DFT results

HSE06+SOC gives the In<sub>0.0625</sub>Al<sub>0.875</sub>Ga<sub>0.0625</sub>Sb/InSb<sub>0.375</sub>As<sub>0.625</sub> heterojunction on InAs<sub>0.9375</sub>Sb<sub>0.0625</sub>(001) (remark: a layer has next to no gap) an electron barrier from the first layer into the second of -1.22 eV, a hole barrier from the first layer into the second of -0.135 eV, a calculated first layer's gap of 1.38 eV and a calculated second layer's gap of 0.0220 eV.
HSE06+SOC predicts that the Mg<sub>0.4375</sub>Zn<sub>0.5625</sub>S/Zn<sub>0.5</sub>Cd<sub>0.125</sub>Mg<sub>0.375</sub>S<sub>0.75</sub>Se<sub>0.125</sub>Te<sub>0.125</sub> heterojunction on GaAs(001) has an electron barrier from the first layer into the second of -0.328 eV, a hole barrier from the first layer into the second of -0.593 eV, a calculated first layer's gap of 3.58 eV and a calculated second layer's gap of 2.66 eV.
HSE06+SOC predicts that the GaP/In<sub>0.125</sub>Al<sub>0.625</sub>Ga<sub>0.25</sub>P heterojunction on GaP(110) has an electron barrier from the first layer into the second of -0.448 eV, a hole barrier from the first layer into the second of 0.252 eV, a calculated first layer's gap of 2.22 eV and a calculated second layer's gap of 2.02 eV.
a dielectric-dependent hybrid+SOC gives the β-In<sub>0.25</sub>Al<sub>0.75</sub>GaO<sub>3</sub>/β-In<sub>0.5</sub>Al<sub>0.5</sub>GaO<sub>3</sub> heterojunction on β-AlIn<sub>0.5</sub>Ga<sub>0.5</sub>O<sub>3</sub>(−201) an electron barrier from the first layer into the second of -0.324 eV, a calculated first layer's gap of 5.38 eV and a calculated second layer's gap of 4.76 eV.
HSE06+SOC predicts that the Ga<sub>0.875</sub>In<sub>0.125</sub>As/AlP heterojunction on GaAs(001) has an electron barrier from the first layer into the second of -0.162 eV, a hole barrier from the first layer into the second of 0.959 eV, a calculated first layer's gap of 1.09 eV and a calculated second layer's gap of 1.89 eV.
HSE06+SOC gives the Ga<sub>0.5</sub>In<sub>0.5</sub>P/In<sub>0.6875</sub>Al<sub>0.1875</sub>Ga<sub>0.125</sub>As<sub>0.4375</sub>P<sub>0.5625</sub> heterojunction on GaAs(001) an electron barrier from the first layer into the second of -0.229 eV, a hole barrier from the first layer into the second of -0.278 eV, a calculated first layer's gap of 1.94 eV and a calculated second layer's gap of 1.43 eV.
a dielectric-dependent hybrid+SOC predicts that β-AlIn0.25Ga0.75O3/β-AlGaO3 on β-AlIn0.25Ga0.75O3(−201) has an electron barrier from the first layer into the second of 0.176 eV, a calculated first layer's gap of 5.77 eV and a calculated second layer's gap of 6.12 eV.
HSE06+SOC predicts that In0.75Ga0.25P/In0.75Al0.25P on InP(001) has an electron barrier from the first layer into the second of 0.291 eV, a hole barrier from the first layer into the second of 0.130 eV, a calculated first layer's gap of 1.34 eV and a calculated second layer's gap of 1.76 eV.
a dielectric-dependent hybrid+SOC predicts that the Ca<sub>0.5</sub>Pb<sub>0.5</sub>Zr<sub>0.5</sub>Hf<sub>0.5</sub>O<sub>3</sub>/KTaO<sub>3</sub> heterojunction on SrSnO<sub>3</sub>(001) (remark: this method failed a lab check: barrier for electrons) has an electron barrier from the first layer into the second of -1.78 eV.
HSE06+SOC predicts that the Ga<sub>0.75</sub>Al<sub>0.25</sub>N/Ga<sub>0.9375</sub>Al<sub>0.0625</sub>N heterojunction on GaN(10−10) has an electron barrier from the first layer into the second of -0.179 eV, a calculated first layer's gap of 3.62 eV and a calculated second layer's gap of 3.32 eV.
HSE06+SOC predicts that the Al<sub>0.375</sub>Ga<sub>0.625</sub>As<sub>0.0625</sub>P<sub>0.9375</sub>/GaP heterojunction on GaP(110) has an electron barrier from the first layer into the second of 0.235 eV, a hole barrier from the first layer into the second of -0.152 eV, a calculated first layer's gap of 2.14 eV and a calculated second layer's gap of 2.22 eV.
HSE06+SOC predicts that the ZnSe/ZnTe heterojunction on CdS(001) has an electron barrier from the first layer into the second of 0.868 eV, a hole barrier from the first layer into the second of -0.901 eV, a calculated first layer's gap of 2.05 eV and a calculated second layer's gap of 2.02 eV. Experiment gives the interface of ZnSe with ZnTe a valence band offset of 0.8 eV (in size, approximate value).
HSE06+SOC predicts that the Ga<sub>0.8125</sub>In<sub>0.1875</sub>As/GaAs heterojunction on GaAs(001) has an electron barrier from the first layer into the second of 0.193 eV, a hole barrier from the first layer into the second of 0.0940 eV, a calculated first layer's gap of 1.02 eV and a calculated second layer's gap of 1.30 eV.
HSE06+SOC gives InAs/AlSb on InAs0.75P0.25(110) an electron barrier from the first layer into the second of 1.15 eV, a hole barrier from the first layer into the second of -0.298 eV, a calculated first layer's gap of 0.332 eV and a calculated second layer's gap of 1.19 eV. When the interface of AlSb with InAs is measured, the conduction band offset is 1.35 eV (in size) and the valence band offset is 0.18 eV (in size, film, strained InAs grown on AlSb, X-ray photoemission spectroscopy).
HSE06+SOC predicts that AlAs0.9375Sb0.0625/Al0.875Ga0.125As0.25P0.5625Sb0.1875 on AlAs0.875P0.125(001) has an electron barrier from the first layer into the second of -0.115 eV, a hole barrier from the first layer into the second of -0.0484 eV, a calculated first layer's gap of 1.76 eV and a calculated second layer's gap of 1.60 eV.
HSE06+SOC gives the In<sub>0.625</sub>Al<sub>0.375</sub>As<sub>0.3125</sub>Sb<sub>0.6875</sub>/In<sub>0.625</sub>Ga<sub>0.375</sub>As<sub>0.1875</sub>Sb<sub>0.8125</sub> heterojunction on In<sub>0.3125</sub>Al<sub>0.6875</sub>Sb(001) an electron barrier from the first layer into the second of -0.321 eV, a hole barrier from the first layer into the second of -0.203 eV, a calculated first layer's gap of 0.647 eV and a calculated second layer's gap of 0.123 eV.
HSE06+SOC predicts that the Ga<sub>0.9375</sub>Al<sub>0.0625</sub>N/Al<sub>0.625</sub>In<sub>0.375</sub>N heterojunction on ZnO(10−10) has an electron barrier from the first layer into the second of -0.316 eV, a calculated first layer's gap of 3.14 eV and a calculated second layer's gap of 2.91 eV.
HSE06+SOC predicts that Zn0.9375Cd0.0625Se/ZnSe on GaAs(001) has an electron barrier from the first layer into the second of 0.0704 eV, a hole barrier from the first layer into the second of 0.0176 eV, a calculated first layer's gap of 2.23 eV and a calculated second layer's gap of 2.32 eV.
a dielectric-dependent hybrid+SOC predicts that the β-Al1.25In0.25Ga0.5O3/β-Ga1.25Al0.75O3 heterojunction on β-Ga1.25Al0.75O3(001) has an electron barrier from the first layer into the second of 0.0253 eV, a calculated first layer's gap of 6.04 eV and a calculated second layer's gap of 5.94 eV.
a dielectric-dependent hybrid+SOC gives the β-Al0.25In0.25Ga1.5O3/β-Ga1.5Al0.5O3 heterojunction on β-Ga1.5Al0.5O3(010) an electron barrier from the first layer into the second of 0.522 eV, a calculated first layer's gap of 5.06 eV and a calculated second layer's gap of 5.58 eV.
HSE06+SOC gives GaAs/In0.4375Al0.3125Ga0.25P on GaAs(110) an electron barrier from the first layer into the second of 0.229 eV, a hole barrier from the first layer into the second of 0.644 eV, a calculated first layer's gap of 1.30 eV and a calculated second layer's gap of 2.18 eV.
HSE06+SOC predicts that the Al<sub>0.25</sub>In<sub>0.75</sub>P/Ga<sub>0.9375</sub>Al<sub>0.0625</sub>As heterojunction on Al<sub>0.25</sub>Ga<sub>0.75</sub>As(001) has an electron barrier from the first layer into the second of -0.154 eV, a hole barrier from the first layer into the second of -0.479 eV, a calculated first layer's gap of 2.00 eV and a calculated second layer's gap of 1.37 eV.
HSE06+SOC gives the ZnSe/CdSe heterojunction on Zn<sub>0.52</sub>Cd<sub>0.48</sub>Se(001) an electron barrier from the first layer into the second of -0.746 eV, a hole barrier from the first layer into the second of 0.00114 eV, a calculated first layer's gap of 2.04 eV and a calculated second layer's gap of 1.30 eV. Measurements on the interface of CdSe with ZnSe find a conduction band offset of 826 meV (in size) and a valence band offset of 230 meV (in size).
HSE06+SOC predicts that CdSe/MgSe on CdSe(001) has an electron barrier from the first layer into the second of 1.27 eV, a hole barrier from the first layer into the second of 0.695 eV, a calculated first layer's gap of 1.39 eV and a calculated second layer's gap of 3.36 eV.
HSE06+SOC gives the Ga0.8125Al0.1875N/In0.25Al0.125Ga0.625N heterojunction on Ga0.8125Al0.1875N(0001) an electron barrier from the first layer into the second of -0.773 eV, a calculated first layer's gap of 3.60 eV and a calculated second layer's gap of 2.44 eV.
HSE06+SOC gives the GaSb/In<sub>0.5</sub>Ga<sub>0.5</sub>As<sub>0.9375</sub>Sb<sub>0.0625</sub> heterojunction on GaSb(001) an electron barrier from the first layer into the second of -0.783 eV, a hole barrier from the first layer into the second of 0.335 eV, a calculated first layer's gap of 0.589 eV and a calculated second layer's gap of 0.141 eV.
HSE06+SOC gives the MgS/ZnSe heterojunction on ZnSe(001) an electron barrier from the first layer into the second of -0.574 eV, a hole barrier from the first layer into the second of -1.64 eV, a calculated first layer's gap of 4.54 eV and a calculated second layer's gap of 2.32 eV.
HSE06+SOC gives the Ga<sub>0.4375</sub>In<sub>0.5625</sub>As/In<sub>0.9375</sub>Al<sub>0.0625</sub>As<sub>0.875</sub>P<sub>0.125</sub> heterojunction on In<sub>0.625</sub>Al<sub>0.375</sub>As(001) an electron barrier from the first layer into the second of 0.0194 eV, a hole barrier from the first layer into the second of 0.0196 eV, a calculated first layer's gap of 0.540 eV and a calculated second layer's gap of 0.579 eV.
HSE06+SOC predicts that the Al<sub>0.75</sub>Ga<sub>0.25</sub>As<sub>0.9375</sub>P<sub>0.0625</sub>/AlAs heterojunction on GaAs(110) has an electron barrier from the first layer into the second of -0.120 eV, a hole barrier from the first layer into the second of 0.114 eV, a calculated first layer's gap of 1.97 eV and a calculated second layer's gap of 1.97 eV.
HSE06+SOC predicts that GaAs0.75P0.25/Al0.25Ga0.75As0.8125P0.1875 on GaAs(001) has an electron barrier from the first layer into the second of 0.129 eV, a hole barrier from the first layer into the second of 0.132 eV, a calculated first layer's gap of 1.51 eV and a calculated second layer's gap of 1.77 eV.
HSE06+SOC predicts that the GaAs/In<sub>0.625</sub>Al<sub>0.125</sub>Ga<sub>0.25</sub>As<sub>0.5</sub>P<sub>0.5</sub> heterojunction on GaAs(001) has an electron barrier from the first layer into the second of -0.0987 eV, a hole barrier from the first layer into the second of 0.128 eV, a calculated first layer's gap of 1.30 eV and a calculated second layer's gap of 1.33 eV.
HSE06+SOC predicts that the Mg0.125Cd0.875S/MgS heterojunction on Mg0.125Cd0.875S(001) has an electron barrier from the first layer into the second of 1.32 eV, a hole barrier from the first layer into the second of 0.662 eV, a calculated first layer's gap of 2.35 eV and a calculated second layer's gap of 4.33 eV.